Crystal  System  Method  Result
gaseous Sn(dmae)2  name: bis(2-dimethylaminoethoxo)tin  ωB97X-D3(BJ)  centre-to-ligand Sn–O distance 2.053 Å; centre-to-ligand Sn–N distance 2.461 Å; angle subtended at Sn by two N atoms 143 degrees; N-Sn-O bond angle (min.) 76 degrees; largest nitrogen–tin–oxygen bond angle 80 degrees; angle subtended at Sn by two O atoms 97 degrees
second intermediate in the aqueous cleavage of the Sn-O bond of Sn(CH3)(OH)2-OSn(OH)2CH3 (a cluster model of a tin-oxo resist) by HF2⁻  3 further explicit waters, etchant at 1 mol/L, a path on which the metal first binds the new group; at this point: with the bond whole and a new group other than water on the metal  B3LYP-D4/C-PCM  d(Sn–O) for the bond to the leaving group 2.214 Å